Calculated properties

| formula | symmetry | case | lab value | theory | result |
|---|---|---|---|---|---|
| orthorhombic Sb2S3 | - | ultrathin sheet, 1 layer | bulk Sb2S3 (Pnma): smallest direct gap = 1.72 eV (single crystal, direct, optical absorption) | rev-vdW-DF2 | calculated direct band gap 1.268 eV |
| Rh2CoAl4 | P4/mmm | neutral point defect Rh_{Co}, 28-atom cell, from the pure elements | - | DFT (PBEsol) | defect formation enthalpy ΔHf -0.97 eV |